Compound & Case & Functional & Remark & Total electron-impact ionization cross section at 50 eV [Å²] & Total electron-impact ionization cross section at 70 eV [Å²] & Total electron-impact ionization cross section at 100 eV [Å²] & Total electron-impact ionization cross section at 200 eV [Å²] & Total electron-impact ionization cross section at 500 eV [Å²] & Total electron-impact ionization cross section at 1000 eV [Å²] \\
\hline
gaseous GeH2Ph & name: dihydrido(phenyl)germanium & binary-encounter-Bethe (BEB) theory on G0W0 levels//ωB97X-D3(BJ) & not checked against measurements & 18.1 & 18.7 & 17.8 & 13.7 & 7.82 & 4.70 \\
gaseous AlMe(acac) & name: (acetylacetonato)(methyl)aluminium & binary-encounter-Bethe (BEB) theory on G0W0 levels//ωB97X-D3(BJ) & not checked against measurements & 20.8 & 22.0 & 21.3 & 16.9 & 9.97 & 6.05 \\